Computed values

## reaction ZrH$_3$(SH)(g) → ZrH$_3$(g) + SH(g)
r2SCAN-D4//ωB97X-D3(BJ) results
remark: not checked against measurements
dissociation energy at 0 K: 4.01 eV

## removal of one chlorine atom from an isolated MoSCl$_4$ molecule to leave MoSCl$_3$
PBE0-D3(BJ)//ωB97X-D3(BJ) results
remark: not checked against measurements
dissociation energy at 0 K: 2.17 eV

## gas-phase dissociation ZnHPh → ZnH + Ph
B2GP-PLYP-D3(BJ)//ωB97X-D3(BJ) results
remark: not checked against measurements
dissociation energy at 0 K: 3.58 eV

## gas-phase dissociation BMeEt → BMe + C2H5
r2SCAN-D4//ωB97X-D3(BJ) results
remark: not checked against measurements
dissociation energy at 0 K: 3.24 eV

## gas-phase dissociation InMe3(PH3) → InMe2(PH3) + CH3
r2SCAN-D4//ωB97X-D3(BJ) results
remark: not checked against measurements
dissociation energy at 0 K: 2.46 eV

## removal of one chlorine atom from an isolated MoCl(CO) molecule to leave Mo(CO)
B2GP-PLYP-D3(BJ)//ωB97X-D3(BJ) results
remark: not checked against measurements
dissociation energy at 0 K: 4.88 eV

## reaction Ru(CO)$_4$(OH$_2$)(g) → Ru(CO)$_3$(OH$_2$)(g) + CO(g)
ωB97M-V//ωB97X-D3(BJ) results
remark: not checked against measurements
dissociation energy at 0 K: 1.02 eV

## fragmentation of TeCl into tellurium and chlorine atoms in the vapor phase
B2GP-PLYP-D3(BJ)//ωB97X-D3(BJ) results
remark: not checked against measurements
dissociation energy at 0 K: 2.57 eV

## removal of one hydrogen atom from an isolated HNO$_3$ molecule to leave NO$_3$, parent molecule: nitric acid
ωB97M-V//ωB97X-D3(BJ) results
remark: not checked against measurements
dissociation energy at 0 K: 4.43 eV

## reaction CoCl$_2$(OH$_2$)(g) → CoCl$_2$(g) + H$_2$O(g)
ωB97M-V//ωB97X-D3(BJ) results
remark: not checked against measurements
dissociation energy at 0 K: 0.69 eV

## gas-phase dissociation SiF2(NEt2) → SiF(NEt2) + F
ωB97M-V//ωB97X-D3(BJ) results
remark: not checked against measurements
dissociation energy at 0 K: 4.33 eV

## gas-phase dissociation Se(NHMe)2 → Se(NHMe) + NHMe
CCSD(T)//ωB97X-D3(BJ) results
remark: not checked against measurements
dissociation energy at 0 K: 2.17 eV

## gas-phase dissociation Ta(NEt)Br3 → TaBr3 + NEt
r2SCAN-D4//ωB97X-D3(BJ) results
remark: not checked against measurements; a ground state's spin is unsure
dissociation energy at 0 K: 6.17 eV

## the gas-phase dissociation LaH2(NH2) → LaH(NH2) + H
r2SCAN-D4//ωB97X-D3(BJ) results
remark: not checked against measurements
dissociation energy at 0 K: 2.85 eV

## reaction AuCl(PH$_3$)(g) → AuCl(g) + PH$_3$(g)
B2GP-PLYP-D3(BJ)//ωB97X-D3(BJ) results
remark: not checked against measurements
dissociation energy at 0 K: 2.53 eV

## gas-phase dissociation SiMe2(NCO) → SiMe2 + NCO
PBE0-D3(BJ)//ωB97X-D3(BJ) results
remark: not checked against measurements
dissociation energy at 0 K: 4.25 eV

## removal of one chlorine atom from an isolated ZrClI molecule to leave ZrI
r2SCAN-D4//ωB97X-D3(BJ) results
remark: not checked against measurements; a ground state's spin is unsure
dissociation energy at 0 K: 5.25 eV

## the gas-phase dissociation Ru(cod)(CO) → Ru(cod) + CO, cod: 1,5-cyclooctadiene
ωB97M-V//ωB97X-D3(BJ) results
remark: not checked against measurements; far from the other functionals
dissociation energy at 0 K: 1.50 eV

## the gas-phase dissociation InI2 → InI + I
ωB97M-V//ωB97X-D3(BJ) results
remark: not checked against measurements
dissociation energy at 0 K: 0.93 eV

## gas-phase dissociation GeH(NMe2) → Ge(NMe2) + H
PBE0-D3(BJ)//ωB97X-D3(BJ) results
remark: not checked against measurements
dissociation energy at 0 K: 2.83 eV

## removal of NH2 from gaseous AlCl2(NH2) to leave AlCl2
CCSD(T)//ωB97X-D3(BJ) results
remark: not checked against measurements
dissociation energy at 0 K: 4.61 eV

## gas-phase dissociation SiBr(NMe2)2 → SiBr(NMe2) + NMe2
r2SCAN-D4//ωB97X-D3(BJ) results
remark: not checked against measurements
dissociation energy at 0 K: 1.98 eV

## reaction Pb(OH)$_2$(g) → Pb(OH)(g) + OH(g)
ωB97M-V//ωB97X-D3(BJ) results
remark: not checked against measurements
dissociation energy at 0 K: 3.37 eV

## splitting of a free AlCl2(NiPr2) molecule into neutral AlCl(NiPr2) and Cl fragments
r2SCAN-D4//ωB97X-D3(BJ) results
remark: not checked against measurements
dissociation energy at 0 K: 5.00 eV

## gas-phase dissociation ZrF4(PMe3) → ZrF4 + PMe3
PBE0-D3(BJ)//ωB97X-D3(BJ) results
remark: not checked against measurements
dissociation energy at 0 K: 0.88 eV

## removal of one iodine atom from an isolated BFI molecule to leave BF
CCSD(T)//ωB97X-D3(BJ) results
remark: not checked against measurements
dissociation energy at 0 K: 1.10 eV

## gas-phase dissociation SiF2(NEt2) → SiF2 + NEt2
r2SCAN-D4//ωB97X-D3(BJ) results
remark: not checked against measurements
dissociation energy at 0 K: 2.12 eV

## the gas-phase dissociation MoO2Cl(OEt) → MoO2(OEt) + Cl
ωB97M-V//ωB97X-D3(BJ) results
remark: not checked against measurements
dissociation energy at 0 K: 4.20 eV

## the gas-phase dissociation N2H2 → N2H + H, parent molecule: diazene
B2GP-PLYP-D3(BJ)//ωB97X-D3(BJ) results
remark: not checked against measurements
dissociation energy at 0 K: 2.53 eV

## gas-phase dissociation n-C3F7OCH3 → CH3OCFCF2CF3 + F, parent molecule: heptafluoropropyl methyl ether
ωB97M-V//ωB97X-D3(BJ) results
remark: not checked against measurements
dissociation energy at 0 K: 5.18 eV

## gas-phase dissociation IrCp(CO)(OH2) → IrCp(OH2) + CO
PBE0-D3(BJ)//ωB97X-D3(BJ) results
remark: not checked against measurements; a ground state's spin is unsure
dissociation energy at 0 K: 3.04 eV

## fragmentation of OH into oxygen and hydrogen atoms in the vapor phase
B2GP-PLYP-D3(BJ)//ωB97X-D3(BJ) results
remark: not checked against measurements
dissociation energy at 0 K: 4.27 eV